r2SCAN meta-GGA predicts that As substituting for Ge in ScGe (C2/c) (1 in 14) has a density of states within about 0.4 eV of the Fermi energy of 0.457 states/eV per atom.

GGA-PBEsol predicts that neutral Co on the Ni site in cubic ZnNiCoZr (#216) (32-site supercell) (remark: doubtful) has a density of states within about 0.4 eV of the Fermi energy of 0.686 states/eV per atom, a near-EF spin polarization of 5.19 %, a net magnetic moment of the simulation cell (spin only) of 2.309 μB and a highest spin moment of any atom of 0.733 μB.